Boltzmann equation in PET-MAD, on a structure that the potential relaxed and DFT didn't gives Mg2ZnF6 [P-31m] (temperature: 300) an orientationally averaged κ_ph at T = 300 K from the BTE with MLIP force constants of 7.74 W/m·K, a largest principal value of the lattice thermal conductivity tensor at 300 K (machine learning interatomic potential, phonon BTE) of 8.08 W/m·K, a Boltzmann-transport lattice thermal conductivity κ_l along the poorest-conducting direction at 300 K from a machine-learned force field of 7.05 W/m·K, a ratio of largest to smallest principal lattice thermal conductivity at 300 K from the phonon Boltzmann equation with a machine-learnt potential of 1.15, a mean lattice contribution to the thermal conductivity at 300 K with all elements monoisotopic (Boltzmann equation, machine-learnt potential) of 7.82 W/m·K and a mean relative phonon linewidth at 300 K (BTE, machine-learning potential) of 2.00 %. Boltzmann equation in PET-MAD, on a structure that the potential relaxed and DFT didn't predicts that Rb2BaSnTe4 [P21212] (temperature: 300) has an orientationally averaged κ_ph at T = 300 K from the BTE with MLIP force constants of 0.41 W/m·K, a largest principal value of the lattice thermal conductivity tensor at 300 K (machine learning interatomic potential, phonon BTE) of 0.54 W/m·K, a Boltzmann-transport lattice thermal conductivity κ_l along the poorest-conducting direction at 300 K from a machine-learned force field of 0.25 W/m·K, a ratio of largest to smallest principal lattice thermal conductivity at 300 K from the phonon Boltzmann equation with a machine-learnt potential of 2.16, a mean lattice contribution to the thermal conductivity at 300 K with all elements monoisotopic (Boltzmann equation, machine-learnt potential) of 0.42 W/m·K and a mean relative phonon linewidth at 300 K (BTE, machine-learning potential) of 3.90 %.